Calculated properties

r2SCAN meta-GGA predicts that ScZr2 (No. 63) has a CIELAB lightness L* of 81, a redness (a*) of 1, a color parameter b* of 0.00 and a chroma C* of 1. r2SCAN meta-GGA predicts that Ti2VFe5B2 (No. 127) has a volume per atom of 10.3 Å³ per atom. r2SCAN+U predicts that SrMnP2O7 (No. 14) has a total magnetic moment per atom of 0.00 μB/atom. r2SCAN+rVV10 predicts that C14H6N2O4 (P-1) has an electron DOS effective mass of 2.4 m₀, an effective density of states at the conduction band edge at room temperature of 9.2e+19 cm^-3, a splitting between the lowest and second-lowest conduction bands of 0.37 eV, a hole mass of 2.2 m₀, a mdh* of 2.7 m₀ and a NV (300 K) of 1.1e+20 cm^-3. r2SCAN meta-GGA predicts that LaY(AsO4)2 (No. 82) has an effective mass of electrons in the (001) plane of 0.61 m₀ and an electron effective mass along c of 0.68 m₀. r2SCAN meta-GGA gives SrCu(OH)4·H2O (No. 13) an effective electron mass in the b direction of 13 m₀ and an electron effective mass at 18° from [10−1] of 14 m₀. r2SCAN meta-GGA gives LiTb5Sn3 (No. 193) a Li local moment (4f moments not included) of 0.09 μB and a Sn local moment (4f moments not included) of -0.06 μB. r2SCAN+rVV10 gives Sr3SnN (Pm-3m) a plasma frequency of 2.46 eV, a Fermi-surface rms average of vF of 2.95 ×10⁵ m/s, a ρλ of 26.7 ×10⁻¹⁶ Ω m² and a charge-current spin polarization Pj of -14 %. r2SCAN+rVV10 gives Rb2KNaCl4 (No. 74) a closest Na–Cl contact distance of 2.92 angstrom, a closest K–Cl contact distance of 3.07 angstrom and a closest Rb–Cl contact distance of 3.18 angstrom. r2SCAN+U predicts that Sr5Ca3Mn3Ti5O24 (P1) has an electron DOS effective mass of 0.95 m₀, an effective density of states at the conduction band edge at room temperature of 2.3e+19 cm^-3, an energy offset of the next same-spin conduction band of 0.40 eV, an energy distance to the bottom of the conduction band of opposite spin of 0.01 eV, a hole mass of 2.5 m₀ and a mdh* of 3.8 m₀. r2SCAN shifted to the HSE06 gap gives Ba4Cu2O7 (No. 14) a refractive index n (λ → ∞) of 2.40, a high-frequency dielectric constant ε∞ of 5.74, a n(589 nm) of 2.92, a long-wavelength Δn of 0.061, a birefringence at 589 nm of 0.124 and an E_onset (direct absorption, α = 1/μm) of 2.19 eV. r2SCAN+rVV10 gives TiH2Te2 (C2/m) a mean interband ε″ (800–2500 nm) of 13.